DFT results

[DFT-LDA] MgTa2O6 (space group P42/mnm), (001) surface, 18.4 Å film: electron affinity = 5.21 eV